optPBE-vdW predicts that KAlSe$_{2}$ [I4/mcm] (remark: without LO-TO splitting) has an ω$_{max}$(Γ) of 388 cm⁻¹.